Ti2TaVGe2 (P-4m2) was studied in GGA-PBEsol, where its density of states within about 0.2 eV of the Fermi level equals 0.554 states/eV per atom.